Computed values

Task: estimate the PBE result for B substituting for C in Rb2PdC2 [P-3m1] (under -0.75% of biaxial strain in the (0001) plane, 1 in 12).
Answer: highest spin magnetic moment among all atomic sites 0.256 μB

Task: estimate the r2SCAN result for the (110) facet of tetragonal VHfO$_{4}$ [I4$_{1}$md] (t$_{film}$ = 7.1 Å).
Answer: highest spin magnetic moment among all atomic sites 1.586 μB

Task: estimate the PBEsol result for Mg2FeNiF8 [No. 71].
Answer: highest spin magnetic moment among all atomic sites 3.739 μB and E$_{mix}$ (ref. MgNiF$_{4}$ and MgFeF$_{4}$, both Cmmm) -3.470 meV per atom

Task: estimate the PBE+D3(BJ) result for neutral interstitial zinc (Zn$_{\mathrm{i}}$) in trigonal Zn$_{6}$SSe$_{5}$ [P3m1] (48 atoms per supercell).
Answer: highest spin magnetic moment among all atomic sites 0.000 μB